MoW2(10-10) surface (space group P-3m1), 11.6 Å slab by DFT (PBE) (remark: doubtful: it includes the strain energy of another functional's geometry) → surface formation energy 3.58 J m-2